Simulation summary

strontium hafnate (No. 140) (in the unit cell of SrTiO₃) was studied in rSCAN, where its computed band gap equals 4.99 eV. When unstrained SrHfO3 (cubic perovskite, Pm-3m) is measured, the band gap is 6.1 eV.
BaAlCuS3 (Cmcm) was studied in GGA-PBEsol, where its volume equals 19.6 Å³/atom.